{"formula": "a-InGaZnO4 at a low density of 4.75 g/cm³", "case": "O atom (bonded to 1 In and 2 Ga; 2.97 Å from the defect) at an O vacancy (charge 0; the missing O was bonded to 1 In and 2 Zn; nearest metals In at 2.0 Å, Zn at 2.2 Å, Zn at 2.6 Å, Ga at 3.1 Å and Ga at 3.3 Å)", "xc": "r²SCAN", "remark": "such values missed their lab check; a learned potential made the glass; includes a lasting rearrangement of the glass", "C_Q(¹⁷O) [MHz]": -5.13, "asymmetry parameter η of the electric field gradient tensor": 0.74}